Computed values

compound, symmetry, case, functional, remark, average electron effective mass [m_0]
Ag₂TlInS₄, "I4̄, #82", -, M06-SX, -, 0.13
Hf₂ZrS₄Se₂, "C2, #5", "two-dimensional crystal, thickness of 3 layers", HSE06+D3, doubtful, 0.43
SrCa₂O₃, "P3̄m1, #164", -, HLE17, -, 0.64
CaTl₂I₄, "C2/m, #12", -, DFT-PBEsol, -, 0.47
Cu₂TeBr₆, "R3̄, #148", "two-dimensional crystal, thickness of 2 layers", HISS, -, 0.55
AlAsO₄ (aluminum orthoarsenate), "P2₁, #4", -, r²SCAN+D4, -, 0.54
Ag₂CdSiS₂Se₂, "P1, #1", -, DFT-HSE06, -, 0.18
Ge₆SnSe₈, "R3̄, #148", -, HISS, -, 0.57
CsLiZrF₆, "P312, #149", -, BEEF-vdW, -, 0.67
As2S2Se, P21/c, -, HISS, -, 0.54
LaAgSeTe, R-3m, -, DFT-PBEsol, -, 0.36
Ba2SrLa4O9, R3, -, DFT-PBEsol, -, 0.56
Al₂SiSe, "I4̄2d, #122", -, DFT-r2SCAN, -, 0.36
Na₂Pb₂S₃, "C2/m, #12", -, SCAN+rVV10, -, 0.48
RbBeF3, P212121, -, DFT-PBEsol, -, 0.57
YSc₂H₃I₆, "Cm, #8", -, DFT-r2SCAN, doubtful, 1.38
HfSSe, "C2/m, #12", "two-dimensional crystal, thickness of 2 layers", DFT (LDA), -, 0.35
ordered Ba₀.₇₅Sr₀.₂₅O, "Cmmm, #65", -, DFT (LDA), doubtful, 0.49
CsGaO₂, "C2/m, #12", -, DFT-PBEsol, -, 0.28
Pb₄SnSe₂Te₃, "Imm2, #44", -, HISS, -, 0.15
RhSbO4, P21/c, -, BLYP, -, 0.99
MgPb₇Se₈, "C2/m, #12", -, DFT-r2SCAN, -, 0.20
Ag₂Ga₂S₃O, "C2, #5", -, optPBE-vdW, -, 0.15
AgAlSiTe4, I-4, -, r²SCAN+D3(BJ), -, 0.49
BaPbHf₂O₆, "Imm2, #44", -, DFT-PBEsol, -, 0.40
Zn₃HgSe₂Te₂, "Cm, #8", -, DFT-r2SCAN, -, 0.08
Zn₂SnSe₄, "P4̄2m, #111", -, DFT-PBEsol, -, 0.09
ThSe₂Cl₂, "C2/m, #12", "two-dimensional crystal, thickness of 3 layers", HSE06+D3(BJ), -, 1.31
Sb₄SiS₈, "F4̄3m, #216", -, MS2, -, 0.35
Ba₃CaPd₂O₆, "C2, #5", -, revTPSS, -, 0.72
Sn₂Ge₂RuP₄, "P1, #1", -, MS-PBEl, -, 0.21
NiRe₂O₈ (nickel(II) perrhenate), "P3̄m1, #164", "two-dimensional crystal, thickness of 2 layers", HISS, doubtful, 2.56